Relaxed structures from a DFT study of these cases:
- interstitial O in VSi2 (P6222)
- a neutral Si vacancy in VSi2 (P6222)
- O trapped at a vacancy of Si in VSi2 (P6222)
- a neutral V vacancy in VSi2 (P6222)
- O trapped at a vacancy of V in VSi2 (P6222)
- O migration by the interstitial mechanism in VSi2 (P6222)

They can include metastable forms, forms that only their symmetry keeps from distorting, and reference structures, such as a clean host or a free molecule. Many lattices were held, and may come from another functional. Learned potentials proposed many of the starting structures, and made any amorphous part.

A supercell (1 O, 108 Si and 54 V atoms), relaxed in r2SCAN:
163
Lattice="0 0 12.6569 13.5951 0 0 -6.7976 11.7737 0" pbc="T T T"
Si 1.075 0.648 0.996
Si 10.166 0.641 1.05
V 3.383 1.949 1.046
V 12.444 1.968 1.042
Si 1.138 3.293 1.041
Si -3.334 11.118 1
Si 1.165 11.135 1.05
Si 5.679 11.132 1.048
Si 5.644 0.645 1.051
V 7.929 1.963 1.052
Si 5.692 3.292 1.052
Si 10.217 3.292 1.053
Si -1.168 4.568 1.055
Si 3.365 4.565 1.055
Si 7.899 4.566 1.056
V -3.402 5.89 1.057
V 1.132 5.889 1.055
V 5.665 5.889 1.055
Si -1.105 7.214 1.057
Si 3.43 7.214 1.055
Si 7.96 7.215 1.06
Si -3.426 8.486 1.059
Si 1.109 8.487 1.056
Si 5.641 8.49 1.054
V -5.656 9.826 1.054
V -1.12 9.812 1.057
V 3.4 9.812 1.052
V -4.54 11.761 2.963
Si -0.03 1.291 3.123
Si 4.541 1.282 3.149
Si 2.26 2.718 3.121
V 6.811 0.003 3.152
Si 9.062 1.278 3.16
Si 11.317 2.65 3.157
Si 6.798 2.655 3.155
V -0.01 3.934 3.173
V 4.536 3.94 3.161
V 9.06 3.926 3.165
Si -2.269 5.202 3.168
Si 2.265 5.219 3.165
Si 6.798 5.205 3.168
Si 0 6.573 3.168
Si 4.536 6.577 3.166
Si 9.063 6.577 3.167
V -2.264 7.848 3.17
V 2.268 7.848 3.165
V 6.8 7.857 3.171
Si -4.532 9.136 3.176
Si 0.007 9.121 3.164
Si 4.529 9.125 3.156
Si -2.265 10.514 3.167
Si 2.266 10.498 3.162
Si 6.803 10.523 3.16
V 4.521 11.769 3.16
O 2.168 0.458 4.862
Si 7.972 0.638 5.27
Si 12.494 0.64 5.258
V 1.063 2.044 5.291
V 5.665 1.964 5.26
V 10.19 1.965 5.273
Si -1.203 3.304 5.273
Si 3.361 3.268 5.273
Si 7.905 3.288 5.274
Si 1.152 4.588 5.283
Si 5.688 4.564 5.275
Si 10.212 4.567 5.277
V -1.136 5.886 5.276
V 3.403 5.883 5.274
V 7.929 5.883 5.279
Si -3.411 7.193 5.28
Si 1.115 7.208 5.278
Si 5.641 7.21 5.278
Si -1.088 8.456 5.282
Si 3.429 8.485 5.273
Si 7.983 8.463 5.277
V -3.314 9.732 5.296
V 1.154 9.799 5.277
V 5.649 9.805 5.265
Si -5.778 11.034 5.343
Si -1.057 11.052 5.251
Si 3.371 11.135 5.273
Si 3.735 0.547 5.487
Si 5.659 0.635 7.395
Si 10.167 0.641 7.382
Si 1.092 0.668 7.446
V 3.409 1.98 7.435
V 7.926 1.957 7.38
V 12.456 1.97 7.379
Si 1.163 3.309 7.399
Si 5.693 3.287 7.386
Si 10.22 3.287 7.385
Si -1.164 4.566 7.389
Si 3.376 4.567 7.386
Si 7.898 4.559 7.387
V 1.138 5.893 7.393
V 5.665 5.886 7.385
V 10.19 5.879 7.393
Si -1.1 7.2 7.394
Si 3.431 7.212 7.385
Si 7.954 7.203 7.391
Si -3.423 8.458 7.399
Si 1.108 8.482 7.388
Si 5.639 8.486 7.389
V -5.662 9.813 7.392
V -1.125 9.799 7.394
V 3.403 9.81 7.385
Si -3.402 11.07 7.441
Si 1.171 11.132 7.384
Si 5.675 11.133 7.382
V 2.267 0.004 9.512
V 11.325 0.001 9.493
Si -0.018 1.285 9.503
Si 4.542 1.269 9.502
Si 9.062 1.275 9.492
Si 6.8 2.65 9.494
Si 2.26 2.654 9.507
Si 11.323 2.651 9.492
V -0.005 3.931 9.499
V 4.532 3.923 9.497
V 9.062 3.925 9.494
Si -2.267 5.2 9.497
Si 2.269 5.204 9.496
Si 6.796 5.199 9.496
Si 0.002 6.572 9.5
Si 4.534 6.574 9.495
Si 9.062 6.572 9.499
V -2.264 7.847 9.501
V 2.268 7.847 9.496
V 6.796 7.846 9.5
Si -4.535 9.119 9.5
Si 0.006 9.119 9.497
Si 4.532 9.123 9.494
Si -2.25 10.493 9.507
Si 2.268 10.495 9.493
Si 6.791 10.504 9.49
V 0.007 11.767 9.496
Si 3.429 0.643 11.593
Si 7.96 0.641 11.601
Si 12.481 0.637 11.602
V 1.128 1.969 11.591
V 5.668 1.966 11.6
V 10.193 1.965 11.601
Si -1.169 3.293 11.6
Si 3.372 3.29 11.604
Si 7.901 3.289 11.603
Si 1.159 4.57 11.6
Si 5.691 4.566 11.605
Si 10.219 4.567 11.604
V -1.135 5.889 11.603
V 3.399 5.888 11.604
V 7.928 5.89 11.605
Si -3.427 7.212 11.607
Si 1.106 7.212 11.605
Si 5.638 7.212 11.605
Si -1.104 8.486 11.607
Si 3.427 8.487 11.603
Si 7.954 8.488 11.605
V -3.395 9.804 11.592
V 1.135 9.811 11.603
V 5.66 9.812 11.597
Si -5.696 11.124 11.589
Si -1.152 11.136 11.607
Si 3.369 11.135 11.601

A supercell (1 O, 108 Si and 54 V atoms), relaxed in r2SCAN:
163
Lattice="0 0 12.6569 13.5951 0 0 -6.7976 11.7737 0" pbc="T T T"
Si 1.111 0.627 1.042
V 3.409 1.963 1.044
V 12.452 1.961 1.044
Si 1.155 3.298 1.042
Si 5.64 0.637 1.055
Si 10.162 0.635 1.056
V 7.931 1.962 1.055
Si 5.699 3.289 1.056
Si 10.222 3.287 1.055
Si -1.161 4.567 1.058
Si 3.374 4.576 1.063
Si 7.907 4.562 1.057
V -3.396 5.886 1.056
V 1.134 5.895 1.053
V 5.668 5.887 1.056
Si -1.106 7.213 1.057
Si 3.427 7.216 1.056
Si 7.962 7.208 1.056
Si -3.425 8.485 1.057
Si 1.102 8.49 1.056
Si 5.637 8.482 1.056
V -1.135 9.812 1.056
V 3.396 9.811 1.056
V 7.93 9.803 1.052
Si -3.37 11.131 1.058
Si 1.157 11.136 1.056
Si 5.689 11.122 1.062
Si -0.032 1.245 3.095
Si 2.297 2.679 3.095
V 2.258 0.019 3.153
V 6.793 0.001 3.168
Si 4.538 1.282 3.158
Si 9.062 1.273 3.166
Si 11.323 2.642 3.158
Si 6.799 2.651 3.166
V 0.008 3.905 3.154
V 4.541 3.938 3.158
V 9.068 3.923 3.168
Si -2.264 5.197 3.166
Si 2.263 5.216 3.164
Si 6.804 5.202 3.165
Si -0.003 6.575 3.162
Si 4.534 6.574 3.161
Si 9.066 6.572 3.165
V -2.266 7.849 3.166
V 6.798 7.847 3.163
V 2.265 7.85 3.163
Si -4.529 9.122 3.162
Si -0.003 9.126 3.165
Si 4.529 9.124 3.161
Si -2.267 10.501 3.166
Si 2.259 10.496 3.164
Si 6.8 10.482 3.162
V 4.522 11.76 3.158
V 1.133 1.962 5.04
Si 12.491 0.62 5.247
Si 3.369 3.304 5.247
Si 3.438 0.625 5.253
Si 7.952 0.643 5.277
V 5.667 1.964 5.281
V 10.193 1.96 5.281
Si -1.172 3.3 5.253
Si 7.909 3.281 5.277
Si 1.166 4.558 5.271
Si 5.7 4.561 5.271
Si 10.226 4.562 5.276
V -1.134 5.896 5.275
V 3.401 5.9 5.267
V 7.934 5.883 5.274
Si -3.423 7.208 5.277
Si 1.102 7.221 5.262
Si 5.638 7.207 5.272
Si -1.108 8.49 5.277
Si 3.426 8.49 5.272
Si 7.961 8.477 5.262
V -3.398 9.802 5.275
V 1.13 9.815 5.274
V 5.662 9.798 5.267
Si -5.698 11.138 5.269
Si -1.163 11.136 5.276
Si 3.363 11.137 5.271
O 1.132 1.959 6.977
Si 5.63 0.639 7.385
Si 10.151 0.631 7.388
V -1.097 1.945 7.4
V 3.363 1.98 7.402
V 7.931 1.962 7.388
Si 5.711 3.293 7.388
Si 10.231 3.285 7.385
Si -1.134 4.555 7.379
Si 3.446 4.59 7.363
Si 7.91 4.559 7.386
V -3.39 5.881 7.384
V 1.137 5.917 7.37
V 5.675 5.89 7.384
Si -1.108 7.215 7.386
Si 3.43 7.223 7.383
Si 7.962 7.199 7.382
Si -3.423 8.482 7.386
Si 1.102 8.499 7.382
Si 5.634 8.475 7.382
V -1.141 9.817 7.384
V 3.389 9.809 7.384
V 7.927 9.781 7.369
Si -3.398 11.143 7.38
Si 1.154 11.139 7.386
Si 5.618 11.107 7.363
Si 0.964 0.382 7.618
Si 1.302 3.54 7.615
V 6.789 0.003 9.492
Si 4.538 1.274 9.498
Si 9.063 1.275 9.495
Si 6.799 2.649 9.496
Si 11.324 2.651 9.498
V -0.01 3.937 9.543
V 4.542 3.933 9.504
V 9.072 3.922 9.492
Si -2.262 5.202 9.493
Si 2.279 5.233 9.505
Si 6.803 5.201 9.495
Si -0.003 6.584 9.5
Si 4.54 6.577 9.495
Si 9.067 6.571 9.494
V -2.266 7.849 9.496
V 2.264 7.849 9.493
V 6.8 7.849 9.493
Si -4.528 9.114 9.5
Si -0.003 9.127 9.493
Si 4.523 9.121 9.495
Si -2.269 10.496 9.494
Si 2.261 10.497 9.495
Si 6.786 10.465 9.505
V -4.521 11.761 9.544
V 4.522 11.765 9.504
Si -0.041 1.302 9.587
Si 2.307 2.622 9.585
Si 3.437 0.637 11.619
Si 7.954 0.638 11.603
Si 12.468 0.618 11.627
V 1.133 1.963 11.633
V 5.669 1.964 11.607
V 10.192 1.96 11.607
Si -1.17 3.288 11.619
Si 3.393 3.306 11.627
Si 7.907 3.286 11.603
Si 1.172 4.571 11.612
Si 5.704 4.567 11.605
Si 10.224 4.564 11.603
V -1.133 5.888 11.609
V 3.407 5.893 11.609
V 7.935 5.886 11.604
Si -3.426 7.211 11.605
Si 1.105 7.218 11.606
Si 5.641 7.212 11.604
Si -1.106 8.487 11.604
Si 3.423 8.486 11.604
Si 7.959 8.48 11.606
V -3.399 9.81 11.609
V 1.129 9.812 11.604
V 5.657 9.806 11.609
Si -5.703 11.127 11.613
Si -1.16 11.134 11.603
Si 3.36 11.132 11.605

A supercell (1 O, 108 Si and 54 V atoms), relaxed in r2SCAN:
163
Lattice="0 0 12.6569 13.5951 0 0 -6.7976 11.7737 0" pbc="T T T"
O 0 2.744 0.002
Si 5.629 0.637 1.049
V 3.345 1.967 1.033
Si 3.418 4.59 1.032
V 1.129 5.882 1.034
Si 3.425 7.216 1.048
Si 1.125 0.557 1.077
Si 10.108 0.61 1.06
V 7.911 1.959 1.058
Si 5.688 3.283 1.052
Si 10.202 3.3 1.07
Si 1.227 3.409 1.091
Si 7.888 4.56 1.06
Si -1.244 4.672 1.15
V 5.665 5.888 1.053
V 10.169 5.903 1.079
Si -1.113 7.234 1.064
Si 7.951 7.208 1.06
Si -3.435 8.488 1.064
Si 1.104 8.488 1.056
Si 5.63 8.478 1.054
V -1.138 9.812 1.056
V 3.384 9.8 1.056
V 7.924 9.793 1.063
Si -3.374 11.12 1.062
Si 1.138 11.125 1.057
Si 5.688 11.097 1.051
V 12.297 1.866 1.178
V 6.789 0.005 3.164
V 11.33 0.016 3.15
Si 0.008 1.29 3.164
Si 4.521 1.28 3.157
Si 9.045 1.289 3.175
Si 2.261 2.634 3.181
Si 6.786 2.656 3.166
Si 11.295 2.674 3.209
V -0.016 3.939 3.183
V 4.526 3.928 3.162
V 9.047 3.944 3.18
Si -2.302 5.237 3.213
Si 2.26 5.199 3.155
Si 6.788 5.206 3.167
Si -0.006 6.571 3.167
Si 4.528 6.575 3.161
Si 9.047 6.588 3.178
V 2.262 7.847 3.16
V -2.272 7.861 3.178
V 6.792 7.853 3.168
Si -4.535 9.128 3.173
Si -0.004 9.125 3.167
Si 4.529 9.124 3.161
Si -2.268 10.498 3.168
Si 2.257 10.504 3.161
Si 6.796 10.497 3.17
V -4.528 11.762 3.18
Si 3.429 0.636 5.275
Si 7.952 0.639 5.275
Si 12.487 0.642 5.268
V 1.127 1.962 5.274
V 5.662 1.962 5.272
V 10.186 1.963 5.285
Si -1.162 3.288 5.288
Si 3.369 3.284 5.267
Si 7.893 3.286 5.279
Si 1.16 4.568 5.27
Si 5.687 4.564 5.271
Si 10.211 4.563 5.296
V -1.135 5.893 5.285
V 3.397 5.888 5.264
V 7.926 5.888 5.278
Si -3.431 7.216 5.286
Si 1.106 7.216 5.27
Si 5.633 7.213 5.272
Si -1.104 8.491 5.279
Si 3.423 8.493 5.266
Si 7.953 8.491 5.278
V -3.399 9.813 5.278
V 1.134 9.814 5.271
V 5.661 9.811 5.272
Si -5.697 11.138 5.28
Si -1.162 11.136 5.275
Si 3.372 11.135 5.274
Si 1.108 0.642 7.389
Si 5.642 0.639 7.382
Si 10.165 0.636 7.382
V -1.127 1.962 7.383
V 3.409 1.963 7.373
V 7.933 1.962 7.385
Si 1.163 3.289 7.37
Si 5.703 3.287 7.378
Si 10.227 3.285 7.391
Si -1.16 4.568 7.387
Si 3.383 4.563 7.362
Si 7.908 4.564 7.386
V -3.397 5.888 7.393
V 1.135 5.893 7.372
V 5.67 5.888 7.379
Si -1.105 7.216 7.387
Si 3.432 7.216 7.371
Si 7.963 7.213 7.385
Si -3.424 8.492 7.391
Si 1.104 8.49 7.378
Si 5.642 8.491 7.379
V -5.661 9.811 7.385
V -1.134 9.814 7.385
V 3.4 9.813 7.379
Si -3.372 11.135 7.383
Si 1.162 11.137 7.382
Si 5.698 11.138 7.378
Si 2.3 2.673 9.449
Si 2.303 5.237 9.445
V 2.265 0.016 9.507
V 6.806 0.005 9.493
Si -0.007 1.29 9.493
Si 4.55 1.289 9.482
Si 9.075 1.28 9.5
Si 11.334 2.634 9.476
Si 6.809 2.656 9.491
V 0.016 3.939 9.474
V 4.549 3.943 9.477
V 9.069 3.928 9.495
Si -2.26 5.199 9.502
Si 6.807 5.205 9.49
Si 0.006 6.571 9.49
Si 4.548 6.588 9.479
Si 9.067 6.575 9.496
V -2.262 7.847 9.497
V 2.272 7.861 9.48
V 6.803 7.853 9.489
Si -4.529 9.123 9.496
Si 0.004 9.125 9.489
Si 4.535 9.128 9.484
Si -2.258 10.504 9.496
Si 2.268 10.498 9.489
Si 6.8 10.496 9.487
V 4.528 11.762 9.477
V 1.298 1.868 11.48
Si 1.244 4.671 11.508
Si 3.487 0.61 11.597
Si 7.965 0.638 11.607
Si 12.469 0.557 11.581
V 5.684 1.959 11.598
V 10.249 1.967 11.624
Si 3.395 3.299 11.586
Si 7.908 3.282 11.605
Si -1.225 3.408 11.566
Si 5.707 4.561 11.597
Si 10.177 4.59 11.625
V -1.129 5.882 11.623
V 3.427 5.903 11.579
V 7.93 5.888 11.604
Si -3.424 7.215 11.609
Si 1.113 7.233 11.593
Si 5.645 7.208 11.597
Si -1.105 8.488 11.601
Si 3.434 8.488 11.593
Si 7.964 8.478 11.603
V -3.384 9.8 11.601
V 1.138 9.811 11.601
V 5.671 9.793 11.595
Si -5.687 11.098 11.606
Si -1.137 11.125 11.6
Si 3.375 11.12 11.596

A supercell (1 O, 108 Si and 54 V atoms), relaxed in r2SCAN:
163
Lattice="0 0 12.6569 13.5951 0 0 -6.7976 11.7737 0" pbc="T T T"
Si 1.151 0.583 0.97
Si 5.648 0.641 1.05
V -1.138 1.978 1.014
V 3.405 1.962 1.043
Si 1.178 3.303 1.024
Si 10.216 3.296 1.048
Si -1.167 4.568 1.044
Si -3.42 8.483 1.049
V -5.649 9.807 1.046
Si -3.342 11.131 1.042
Si 1.166 11.14 1.05
Si 10.18 0.642 1.062
V 7.936 1.961 1.055
Si 5.696 3.285 1.052
Si 3.383 4.569 1.052
Si 7.901 4.563 1.055
V 1.137 5.886 1.052
V 5.666 5.887 1.055
V 10.193 5.89 1.053
Si -1.102 7.213 1.051
Si 3.431 7.216 1.057
Si 7.96 7.207 1.055
Si 1.109 8.489 1.056
Si 5.639 8.49 1.063
V -1.126 9.813 1.051
V 3.412 9.82 1.068
Si 5.716 11.153 1.081
Si 0.243 1.526 2.892
V 2.29 0.008 3.138
V 0.008 3.977 3.149
V 11.327 -0.001 3.176
Si 4.545 1.275 3.156
Si 9.062 1.276 3.169
Si 2.334 2.698 3.169
Si 6.799 2.651 3.163
Si 11.309 2.688 3.152
V 4.54 3.935 3.165
V 9.061 3.934 3.164
Si -2.267 5.215 3.162
Si 2.275 5.226 3.163
Si 6.799 5.202 3.166
Si 0.003 6.581 3.163
Si 4.535 6.576 3.166
Si 9.063 6.568 3.166
V -2.262 7.845 3.162
V 6.802 7.84 3.168
V 2.268 7.853 3.165
Si -4.515 9.109 3.161
Si -0.002 9.124 3.162
Si 4.527 9.118 3.178
Si 6.827 10.388 3.171
Si -2.259 10.496 3.161
Si 2.255 10.492 3.155
V 0.003 11.77 3.163
O -0.539 0.935 4.219
Si 3.435 0.638 5.261
Si 7.932 0.644 5.276
V 1.135 1.964 5.263
V 5.66 1.963 5.274
V 10.148 1.981 5.29
Si -1.183 3.324 5.287
Si 3.382 3.292 5.284
Si 7.895 3.288 5.276
Si 1.161 4.564 5.27
Si 5.694 4.564 5.277
Si 10.212 4.572 5.277
V -1.14 5.895 5.275
V 3.401 5.883 5.276
V 7.932 5.882 5.277
Si -3.421 7.209 5.273
Si 1.103 7.211 5.276
Si 5.636 7.204 5.278
Si -1.107 8.488 5.274
Si 3.421 8.475 5.283
Si 7.964 8.465 5.278
V -3.392 9.803 5.271
V 1.121 9.81 5.274
V 5.646 9.794 5.301
Si -5.612 11.055 5.266
Si -1.164 11.134 5.273
Si 3.294 11.101 5.268
Si 12.153 0.554 5.546
Si 1.079 0.627 7.358
Si 5.632 0.637 7.382
Si 10.146 0.632 7.415
V 3.386 1.955 7.37
V 7.93 1.959 7.386
V 12.452 1.975 7.424
Si 1.152 3.279 7.377
Si 5.69 3.284 7.383
Si 10.223 3.295 7.395
Si -1.165 4.575 7.391
Si 3.365 4.561 7.389
Si 7.9 4.561 7.388
V -3.399 5.892 7.385
V 1.131 5.882 7.383
V 5.661 5.882 7.387
Si -1.104 7.213 7.384
Si 3.419 7.203 7.389
Si 7.959 7.204 7.39
Si -3.423 8.484 7.384
Si 1.105 8.484 7.386
Si 5.628 8.46 7.396
V -1.133 9.811 7.383
V 3.397 9.806 7.395
V 7.928 9.796 7.393
Si -3.373 11.135 7.376
Si 1.151 11.129 7.387
Si 5.718 11.069 7.469
V 6.795 0.004 9.493
Si 0.005 1.264 9.495
Si 4.53 1.28 9.486
Si 9.055 1.283 9.507
Si 2.264 2.648 9.481
Si 6.794 2.65 9.494
Si 11.324 2.648 9.503
V 0 3.924 9.491
V 4.532 3.925 9.491
V 9.059 3.926 9.498
Si -2.267 5.2 9.495
Si 2.266 5.201 9.491
Si 6.797 5.2 9.496
Si 0.002 6.576 9.492
Si 4.531 6.572 9.498
Si 9.064 6.568 9.496
V -2.264 7.849 9.492
V 6.799 7.844 9.499
V 2.267 7.851 9.497
Si -4.523 9.115 9.492
Si 0.001 9.127 9.493
Si 4.531 9.122 9.507
Si -2.266 10.501 9.488
Si 2.265 10.501 9.501
Si 6.811 10.475 9.522
V -4.532 11.77 9.48
V 4.529 11.767 9.511
Si 3.43 0.638 11.588
Si 7.958 0.639 11.605
Si 12.498 0.628 11.6
V 1.14 1.962 11.585
V 5.662 1.962 11.599
V 10.197 1.963 11.605
Si -1.157 3.291 11.593
Si 3.37 3.289 11.595
Si 7.9 3.286 11.604
Si 1.158 4.574 11.589
Si 5.69 4.563 11.602
Si 10.225 4.564 11.601
V -1.132 5.891 11.598
V 3.398 5.891 11.603
V 7.931 5.886 11.604
Si -3.422 7.208 11.6
Si 1.107 7.215 11.602
Si 5.635 7.213 11.608
Si -1.104 8.489 11.6
Si 3.424 8.492 11.61
Si 7.963 8.475 11.603
V -3.395 9.808 11.597
V 1.133 9.812 11.605
V 5.668 9.81 11.616
Si -5.679 11.112 11.573
Si -1.158 11.136 11.598
Si 3.374 11.137 11.614

A supercell (1 O, 107 Si and 54 V atoms), relaxed in r2SCAN:
162
Lattice="0 0 12.6569 13.5951 0 0 -6.7976 11.7737 0" pbc="T T T"
O 1.099 1.752 0.766
V -1.075 1.96 1.05
Si -1.139 4.553 1.049
V 1.137 5.913 1.048
Si 7.964 7.202 1.048
V -1.148 9.812 1.048
V 3.415 9.817 1.048
Si -3.524 11.151 1.048
Si 5.772 11.151 1.038
Si 5.589 0.623 1.054
Si 10.189 0.632 1.052
V 3.298 1.94 1.062
V 7.926 1.954 1.059
Si 5.691 3.285 1.057
Si 10.242 3.285 1.055
Si 3.383 4.555 1.052
Si 7.903 4.552 1.054
V -3.393 5.877 1.054
V 5.665 5.88 1.052
Si -1.108 7.211 1.055
Si 3.429 7.216 1.053
Si -3.43 8.489 1.054
Si 1.101 8.492 1.051
Si 5.643 8.486 1.051
V 7.928 9.752 1.052
Si 1.16 11.136 1.051
Si 1.207 3.409 1.165
Si -2.284 10.505 3.139
Si 6.829 10.521 3.121
V 6.791 0.004 3.153
Si 0.028 1.248 3.202
Si 4.517 1.27 3.163
Si 9.069 1.271 3.16
Si 2.267 2.622 3.229
Si 6.791 2.642 3.161
Si 11.345 2.633 3.161
V -0.002 3.928 3.192
V 4.533 3.925 3.169
V 9.07 3.914 3.159
Si -2.263 5.192 3.163
Si 2.265 5.21 3.166
Si 6.796 5.196 3.163
Si -0.003 6.578 3.167
Si 4.534 6.572 3.161
Si 9.063 6.56 3.16
V -2.267 7.84 3.162
V 2.263 7.848 3.161
V 6.798 7.84 3.162
Si -4.534 9.107 3.165
Si -0.009 9.128 3.158
Si 4.54 9.125 3.154
Si 2.266 10.492 3.16
V -4.524 11.754 3.228
V 4.532 11.76 3.156
Si 3.426 0.641 5.287
Si 7.954 0.635 5.269
Si 12.482 0.64 5.268
V 1.127 1.965 5.318
V 5.665 1.96 5.274
V 10.193 1.959 5.274
Si -1.164 3.284 5.28
Si 3.378 3.294 5.287
Si 7.904 3.281 5.27
Si 1.163 4.565 5.282
Si 5.695 4.559 5.273
Si 10.222 4.558 5.271
V -1.136 5.886 5.275
V 3.4 5.887 5.273
V 7.931 5.882 5.272
Si -3.43 7.206 5.27
Si 1.104 7.214 5.272
Si 5.638 7.207 5.272
Si -1.109 8.487 5.27
Si 3.427 8.488 5.266
Si 7.953 8.483 5.271
V -3.406 9.816 5.265
V 1.129 9.81 5.27
V 5.665 9.811 5.257
Si -5.699 11.128 5.286
Si -1.164 11.13 5.263
Si 3.37 11.132 5.269
Si 1.103 0.623 7.383
Si 5.636 0.633 7.379
Si 10.166 0.632 7.381
V 3.4 1.96 7.38
V 7.929 1.958 7.381
V 12.458 1.959 7.376
Si 1.158 3.296 7.384
Si 5.693 3.284 7.383
Si 10.223 3.283 7.382
Si -1.162 4.562 7.382
Si 3.372 4.568 7.387
Si 7.902 4.558 7.381
V -3.398 5.883 7.381
V 1.133 5.892 7.379
V 5.664 5.885 7.381
Si -1.107 7.211 7.381
Si 3.425 7.213 7.379
Si 7.958 7.207 7.38
Si -3.429 8.485 7.381
Si 1.102 8.487 7.38
Si 5.637 8.486 7.376
V -1.135 9.809 7.381
V 3.398 9.81 7.378
V 7.927 9.802 7.385
Si -3.372 11.129 7.384
Si 1.158 11.134 7.38
Si 5.692 11.125 7.385
V 2.259 0.004 9.485
Si -0.013 1.264 9.462
Si 4.529 1.271 9.49
Si 9.061 1.27 9.492
Si 2.272 2.65 9.465
Si 6.793 2.644 9.493
Si 11.324 2.64 9.49
V 0.001 3.91 9.485
V 4.529 3.923 9.489
V 9.062 3.92 9.491
Si -2.268 5.195 9.493
Si 2.259 5.199 9.491
Si 6.796 5.194 9.49
Si -0.005 6.567 9.49
Si 4.527 6.565 9.49
Si 9.061 6.567 9.491
V -2.269 7.844 9.492
V 2.262 7.843 9.487
V 6.794 7.841 9.488
Si -4.535 9.122 9.49
Si -0.002 9.119 9.489
Si 4.528 9.118 9.484
Si -2.269 10.493 9.489
Si 2.262 10.492 9.49
Si 6.811 10.491 9.52
V -0.004 11.769 9.492
V 4.527 11.762 9.492
V 1.118 1.956 11.526
Si 3.428 0.606 11.588
Si 7.948 0.638 11.602
Si 12.485 0.615 11.591
V 5.661 1.957 11.607
V 10.193 1.96 11.607
Si -1.164 3.294 11.587
Si 3.371 3.284 11.588
Si 7.904 3.275 11.602
Si 1.152 4.547 11.608
Si 5.691 4.553 11.6
Si 10.219 4.558 11.601
V -1.136 5.887 11.606
V 3.391 5.88 11.604
V 7.929 5.874 11.599
Si -3.429 7.203 11.603
Si 1.102 7.213 11.592
Si 5.635 7.202 11.601
Si -1.109 8.483 11.6
Si 3.424 8.482 11.595
Si 7.957 8.481 11.591
V -3.39 9.79 11.592
V 1.126 9.811 11.599
V 5.645 9.79 11.594
Si -1.168 11.129 11.603
Si 3.365 11.135 11.601
Si -5.69 11.145 11.665
